At the PET-MAD-S 1.6 (machine-learned potential) level, In substituting for Mg in MgRhSb (F-43m) (1 in 8) shows a substitution energy of 0.1 eV. At the HSE03 level, the (0001) face of Mg₃Zr₄ (P6₃/m, No. 176) (7.5 Å film) (remark: doubtful: it includes the strain energy of another functional's geometry) shows a surface energy of 1.3 J/m2. According to PBEsol, Ni_{In}× (site 1 of 2) in In₂NiTe₄ (I4̄, No. 82) (35-atom cell, from the pure elements) has a formation energy of 0.7 eV. At the PBEsol level, F_{N} in marcasite-type N₂Ru (1 in 16) shows a density of states within about 0.4 eV of the Fermi level of 0.393 states/eV per atom. At the HSE06 level, Cu_{Si} in GeRhSi₂Sr (I4mm, No. 107) (1 in 10) shows a substitution energy of 1.0 eV. According to PBEsol, the (111) face of fluorite-type H₂Ti (7.6 Å film) (remark: doubtful: the average over energy may be far from the value at the Fermi level itself, and can even change the other way) has a density of states within about 0.2 eV of the Fermi level of 0.736 states/eV per atom. At the EV93 level, the (100) surface of Rb2NiS2 (Immm) (10.3 Å film) shows an electron affinity of 1.7 eV. At the MS1 level, Au_{Ni} in Ni3Sn-type InNi₃ (1 in 18) shows a density of states within about 0.4 eV of the Fermi level of 0.626 states/eV per atom and a largest spin moment on one atom of 0.522 μB. According to r2SCAN, Ag_{Sc}× in Ag₄HfSc (P4/mmm, No. 123) (24-atom cell, from the pure elements) has a formation energy of 1.7 eV. At the HSE06 level, Ga₃Ir₂NiTi₃ (P6̄2m, No. 189) shows a density of states within about 0.4 eV of the Fermi level of 0.146 states/eV per atom. At the r2SCAN level, Oᵢ× in BaCu₂In (R3̄m, No. 166) (32-atom cell, from the pure elements) shows a formation energy of -3.9 eV. At the rev-vdW-DF2 level, Nb_{Mo} (next to 6 Ge and 4 Si) in Ge₃Mo₂Si₃W (Cm, No. 8) (1 in 6) (remark: doubtful: it includes the strain energy of another functional's geometry) shows a substitution energy of -0.3 eV. At the SOGGA level, the (101̄0) face of Bi₂SbTe (R3̄m, No. 166) (8.0 Å film) (remark: doubtful) shows a density of states within about 0.2 eV of the Fermi level of 0.487 states/eV per atom. At the PBEsol level, the (010) face of HfO₈RuW₂ (Cmm2, No. 35) (3.4 Å film) shows a density of states within about 0.2 eV of the Fermi level of 0.683 states/eV per atom. At the PET-OMat-S (machine-learned potential) level, Cu₂Pd₂Pt (Pm, No. 6) shows a shear modulus (Hill average) of 58.52 GPa, a Young's modulus (Hill average) of 157.5 GPa, a highest zone-centre vibration of the computed cell of 245.1 cm⁻¹, an energy of mixing from Pt3Cu2 and Pd3Cu2 in the R-3m structure of -8.846 meV/atom, a Poisson's ratio (Hill average) of 0.346 and a longitudinal speed of sound in a polycrystal of 4.443 km/s. At the r2SCAN level, HgS₂Sn (R3̄m, No. 166) shows a volume of 26 Å³/atom. At the HSE06 level, the (100) surface of HgZn2SSe2 (I-4m2) (6.0 Å film) shows a calculated band gap of 2.1 eV. According to r2SCAN, V_{In}× (site 2 of 2) in Ga₂In₃N₈Sc₃ (C2/m, No. 12) (48-atom cell) has a net spin moment of the cell of 3 μB and a largest spin moment on one atom of 0.412 μB. At the r²SCAN+D4 level, CaPS₃ (R3̄, No. 148) shows a calculated widest gap near the Fermi level of 3.090 eV and a calculated gap between filled and empty levels of 3.090 eV. At the OFR2 level, Pb_{As} in AsCu₃S₄ (P4̄3m, No. 215) (1 in 4) shows a density of states within about 0.4 eV of the Fermi level of 0.427 states/eV per atom. According to HSE06, the (110) surface of Ta5Cu (C2/m) (9.6 Å film) has a work function of 3.8 eV. At the HSE06 level, the (100) face of anti-K2NiF4-type Br₂K₄O (10.2 Å film) shows a surface energy of 0.2 J/m2. At the PBEsol level, the (100) face of AlCuNb (I4mm, No. 107) (5.7 Å film) shows a work function of 4.1 eV. According to PBEsol, the (112̄0) face of AgScSn (P6̄m2, No. 187) (9.3 Å film) has a calculated band gap of 0.0 eV.